First-principles data

Ta4S3Se5 [Pm] ((001) biaxial strain, ε_∥ = +1%, ε_⊥ = 0) was studied in PBE+D3(BJ) (remark: doubtful), where its mean density of states in a window of roughly ±0.4 eV centred on E_F equals 0.621 states/eV per atom. Within LDA, Hf2Se3Te [P-3m1] is found to have a mean density of states in a window of roughly ±0.4 eV centred on E_F of 0.194 states/eV per atom. TeMoO6 [P21/m] (at the lattice parameters of WMoO6) was studied in PBE (remark: doubtful), where its mean density of states in a window of roughly ±0.4 eV centred on E_F equals 0.223 states/eV per atom. Within PBE, simple cubic elemental bismuth (remark: doubtful) is found to have a mean density of states in a window of roughly ±0.4 eV centred on E_F of 0.638 states/eV per atom and an E − E(Cmce) of -23.96 meV per atom. Within PBEsol, pyrite iridium(IV) oxide (biaxial ε_∥ = +1%, (111) plane) (remark: doubtful) is found to have a mean density of states in a window of roughly ±0.4 eV centred on E_F of 0.614 states/eV per atom. TiNbTa2Si8 [C222] was studied in PBE, where its mean density of states in a window of roughly ±0.4 eV centred on E_F equals 0.320 states/eV per atom. Fe5NiO8 (iron nickel oxide) [R-3m] ((0001) biaxial strain, ε_∥ = +1%, ε_⊥ = 0) was studied in PBE (remark: not the ground state; doubtful), where its mean density of states in a window of roughly ±0.4 eV centred on E_F equals 1.041 states/eV per atom and its energy difference ΔE with respect to the unstrained lattice equals 2.439 meV per atom. Within r2SCAN, ZrTaC2 (zirconium tantalum carbide) [P-3m1] is found to have a mean density of states in a window of roughly ±0.4 eV centred on E_F of 0.243 states/eV per atom. CuGaSSe [Aem2] was studied in PBE, where its mean density of states in a window of roughly ±0.4 eV centred on E_F equals 0.064 states/eV per atom and its relative energy vs. I212121 ordering equals 32.22 meV per atom. Within r2SCAN, WSiC2 [Cm] is found to have a mean density of states in a window of roughly ±0.4 eV centred on E_F of 0.315 states/eV per atom. Within r2SCAN, Au4V2O7 [P-3m1] (remark: doubtful) is found to have a mean density of states in a window of roughly ±0.4 eV centred on E_F of 0.263 states/eV per atom. Within PBEsol, Nb2MoO6 [P42/mnm] (-2.25% uniaxial strain along [001]) is found to have a mean density of states in a window of roughly ±0.4 eV centred on E_F of 0.385 states/eV per atom, an energy difference ΔE with respect to the unstrained lattice of 6.010 meV per atom and a uniaxial stress (+ tensile, − compressive) of -7.418 GPa.